r2SCAN meta-GGA predicts that intermetallic Sr$_{2}$ZnIn$_{7}$ (P$\bar{4}$m2, tetragonal) has a Zn quadrupolar coupling constant C$_{Q}$ (absolute value) of 10.8 MHz and a highest NQR transition frequency for Zn of 3.24 MHz.